Compound & Case & Theory & Remark & ¹⁷O C_Q [MHz] & Electric-field-gradient (EFG) asymmetry η \\
\hline
amorphous In-Ga-O with In:Ga = 1:5 & O atom (bonded to 3 Ga; 3.98 Å from the defect) at interstitial H (charge +1; as a hydroxyl; nearest metals Ga at 2.4 Å, Ga at 2.5 Å, In at 2.5 Å, Ga at 2.7 Å and Ga at 3.3 Å) & DFT (r2SCAN) & such values missed their lab check; a learned potential made the glass & 4.65 & 0.27 \\